Within HSE06, a nanosheet of GeSe2 (at the lattice parameters of HfSe2) is found to have a calculated band-gap energy of 0.72 eV. Mg2Cd4Se3Te3 in P3m1 (-1.6% uniaxial strain along [11-20]) was studied in r2SCAN, where its calculated band-gap energy equals 0.89 eV. Experimentally, unstrained SnO (P4/nmm) has a band gap of 0.7 eV (indirect, approximate). α-SnO in P4/nmm, no. 129 ((001) plane strained biaxially by +1.2%) was studied in PBE+D3(BJ), where its calculated band-gap energy equals 0.16 eV. In experiments on CoPt (phase not stated), the band gap is 0 eV (metallic, no gap). Within WC, L10 CoPt in P4/mmm, no. 123 is found to have a calculated band-gap energy of 0.00 eV.